First-principles data

wurtzite GaN, substitutional boron on the gallium site
functional: HSE06
highest stable charge state: 1 e
lowest charge state that is stable: 0.00 e